- HfCp(NMe2)3 adsorbed on bare InP(110), coverage 0.68 per nm², intact: r2SCAN+rVV10 d_min(N_ads-In_surf) 2.30 angstrom, maximum adsorption-induced Hf–N bond length change 0.182 angstrom, maximum adsorption-induced Hf–C bond length change -0.057 angstrom, maximum adsorption-induced C–N bond length change 0.030 angstrom